Computed values

| Formula | Symmetry | Case | Functional | Remark | Result |
|---|---|---|---|---|---|
| Hg3PbTeSe3 | Cm | in the unit cell of CdHg3TeSe3 | r²SCAN | without LO-TO splitting | ω_max(Γ) 182 cm-1 |
| TaLaCa2O6 | C2/m | - | r2SCAN+D3(BJ) | - | electron band mass 0.81 m_0 |